| compound | symmetry | case | functional | remark | result |
|---|---|---|---|---|---|
| ordered Sn0.0625Ge0.6875Si0.25 | P1 | neutral Si vacancy (site 2 of 4), simulation box of 32 atoms | WC | - | density of electronic states g(E) within roughly 0.4 eV on either side of the Fermi level 0.179 states/eV per atom |
| CuGaAl | P4/nmm | neutral Cu antisite on the Al site, simulation box of 24 atoms | r2SCAN | - | density of electronic states g(E) within roughly 0.4 eV on either side of the Fermi level 0.291 states/eV per atom |
| ordered CdS0.25Se0.75 | C2/m | neutral H interstitial, simulation box of 32 atoms | HSE06 | - | density of electronic states g(E) within roughly 0.4 eV on either side of the Fermi level 0.067 states/eV per atom |
| Cr3GeC | Cmcm | In substituting for Ge, 1 in 6 | r2SCAN | doubtful | density of electronic states g(E) within roughly 0.4 eV on either side of the Fermi level 0.613 states/eV per atom; spin polarization near EF 19.12 %; net spin magnetization integrated over the cell 21.09 μB; maximum atom-resolved spin moment 2.552 μB |
| Fe5Pt4Ni4 | P-1 | Co on the Fe site (next to 4 Fe, 3 Ni and 5 Pt), 1-in-10 replacement | PBEsol | - | density of electronic states g(E) within roughly 0.4 eV on either side of the Fermi level 1.099 states/eV per atom; spin polarization near EF -41.72 %; net spin magnetization integrated over the cell 34.52 μB; maximum atom-resolved spin moment 2.836 μB |
| La2Pt5Zn5 | Pmmm | Co on the Pt site (next to 6 Zn), 1-in-10 replacement | r2SCAN | - | density of electronic states g(E) within roughly 0.4 eV on either side of the Fermi level 0.493 states/eV per atom |
| ZrTaSn2Se8 | P2/m | - | r2SCAN+D3(BJ)+SOC | - | density of electronic states g(E) within roughly 0.4 eV on either side of the Fermi level 0.225 states/eV per atom |
| Y3Pd2Ga | P4/mmm | Zr on the Y site (8-fold site), 1-in-12 replacement | r2SCAN | - | density of electronic states g(E) within roughly 0.4 eV on either side of the Fermi level 0.588 states/eV per atom |
| LuScPd2 | Immm | - | HSE06 | - | density of electronic states g(E) within roughly 0.4 eV on either side of the Fermi level 0.492 states/eV per atom |
| CuAl2-type FeSn2 | - | Rh on the Fe site, 1-in-8 replacement | r2SCAN | not the ground state | density of electronic states g(E) within roughly 0.4 eV on either side of the Fermi level 0.477 states/eV per atom; spin polarization near EF -19.57 %; net spin magnetization integrated over the cell 15.34 μB; maximum atom-resolved spin moment 2.603 μB |
| Ta4Co7Ag | R-3m | neutral Co vacancy (next to 6 Co), 36-atom cell | r2SCAN+rVV10 | - | density of electronic states g(E) within roughly 0.4 eV on either side of the Fermi level 1.019 states/eV per atom; spin polarization near EF -1.29 %; net spin magnetization integrated over the cell 36.46 μB; maximum atom-resolved spin moment 1.766 μB |
| Mg4Au3In | R-3m | - | revTPSS | - | density of electronic states g(E) within roughly 0.4 eV on either side of the Fermi level 0.290 states/eV per atom |
| Zr3Cr8Al | P3m1 | - | HISS | - | density of electronic states g(E) within roughly 0.4 eV on either side of the Fermi level 0.695 states/eV per atom |
| UWB4 | Cmmm | - | HISS | - | density of electronic states g(E) within roughly 0.4 eV on either side of the Fermi level 0.198 states/eV per atom; spin polarization near EF -7.28 %; maximum atom-resolved spin moment 1.665 μB |
| HfTiMoNi | P4mm | - | PBEsol | - | density of electronic states g(E) within roughly 0.4 eV on either side of the Fermi level 0.865 states/eV per atom |
| Zr3PtNi2Zn3 | P31m | - | HSE06 | - | density of electronic states g(E) within roughly 0.4 eV on either side of the Fermi level 0.544 states/eV per atom |
| Y2Pd6B | Fm-3m | neutral Y vacancy, simulation box of 36 atoms | r2SCAN-L | - | density of electronic states g(E) within roughly 0.4 eV on either side of the Fermi level 0.389 states/eV per atom |
| Ca2PdCuP2 | P-6m2 | - | HSE06 | - | density of electronic states g(E) within roughly 0.4 eV on either side of the Fermi level 0.229 states/eV per atom |
| Hf3Ti3Ge2Si | P31m | neutral Ti vacancy, simulation box of 27 atoms | HSE06 | - | density of electronic states g(E) within roughly 0.4 eV on either side of the Fermi level 0.528 states/eV per atom |
| MgLa2FeO6 | R-3 | neutral Fe vacancy, simulation box of 40 atoms | HSE06 | - | density of electronic states g(E) within roughly 0.4 eV on either side of the Fermi level 0.102 states/eV per atom; spin polarization near EF -91.63 %; net spin magnetization integrated over the cell 10 μB; maximum atom-resolved spin moment 2.771 μB |
| antiperovskite Sc3InN | Pm-3m | Zn on the In site, 1-in-7 replacement | HSE06 | - | density of electronic states g(E) within roughly 0.4 eV on either side of the Fermi level 0.370 states/eV per atom |
| HfCr2 | Fd-3m | - | mBEEF | - | density of electronic states g(E) within roughly 0.4 eV on either side of the Fermi level 0.720 states/eV per atom |
| Ru4Rh3 | P63/m | neutral Rh vacancy, simulation box of 28 atoms | r2SCAN+SOC | - | density of electronic states g(E) within roughly 0.4 eV on either side of the Fermi level 1.009 states/eV per atom |
| Pd3NiSe4 | P42/m | - | HSE06 | doubtful: the average over energy may be far from the value at the Fermi level itself, and can even change the other way | density of electronic states g(E) within roughly 0.4 eV on either side of the Fermi level 0.049 states/eV per atom |
| CuZrI6 | C2 | neutral I vacancy (next to 1 Zr), simulation box of 32 atoms | rVV10 | doubtful: the moment doesn't fit the electron count, so bands are partly filled on this k-mesh | density of electronic states g(E) within roughly 0.4 eV on either side of the Fermi level 0.593 states/eV per atom; spin polarization near EF -7.69 %; net spin magnetization integrated over the cell 2.41 μB; maximum atom-resolved spin moment 0.254 μB |
| Ta4PdIr11 | Ama2 | dopants far apart | PBEsol | - | density of electronic states g(E) within roughly 0.4 eV on either side of the Fermi level 0.399 states/eV per atom |
| Pt3In2 | P63/mmc | Be on the Pt site, 1-in-24 replacement | HSE06 | - | density of electronic states g(E) within roughly 0.4 eV on either side of the Fermi level 0.192 states/eV per atom |
| NbMnIrAl | F-43m | Ga on the Al site, x_Ga = 12.5% | r2SCAN | doubtful: the average over energy may be far from the value at the Fermi level itself, and can even change the other way | density of electronic states g(E) within roughly 0.4 eV on either side of the Fermi level 0.141 states/eV per atom |
| Fe5Pt6Ni | Cmmm | neutral Fe vacancy (site 1 of 3), simulation box of 36 atoms | r2SCAN+rVV10 | - | density of electronic states g(E) within roughly 0.4 eV on either side of the Fermi level 0.612 states/eV per atom; spin polarization near EF -53.27 %; net spin magnetization integrated over the cell 55.54 μB; maximum atom-resolved spin moment 3.480 μB |
| AuGa2Se4 | P-42m | Fe on the Ga site, 1-in-8 replacement | HSE06 | - | density of electronic states g(E) within roughly 0.4 eV on either side of the Fermi level 0.280 states/eV per atom |
| CoAl3 | P63/mmc | - | OFR2 | - | density of electronic states g(E) within roughly 0.4 eV on either side of the Fermi level 0.218 states/eV per atom |
| Zr2AuAg | I4/mmm | Cd on the Ag site, 1-in-8 replacement | HSE06 | - | density of electronic states g(E) within roughly 0.4 eV on either side of the Fermi level 0.837 states/eV per atom |